Calculated properties

Q: What does vdW-DF2 give for TiCl4/c-TaN(100), clean surface, distorted (molecularly adsorbed at 0.65 per nm²) (remark: the thin slab distorts; the surface is metastable, as it has a lower form)?
A: The shortest bond from adsorbate Ti to surface Ta is 2.87 Å.